Computed values

SnGeTe2 [P4/mmm] by AM05 → volume 28.6 Å³/atom
Pb2AlNbO6 [P4/mmm], +2% biaxial strain in the (001) plane by GW (G0W0@PBE) → calculated band gap 2.07 eV